First-principles data

CrN (chromium nitride) (I4/mmm), neutral Cr monovacancy (V_Cr), supercell size: 32 atoms by GGA-PBE -> net spin moment of the cell 2.409 μB, largest spin moment on one atom 1.949 μB